Calculated properties

When the (311̄) face of Al₄Ga₂Be₂O₁₁ (space group No. 15) is calculated with r2SCAN, the surface energy σ is 1.7 J/m2.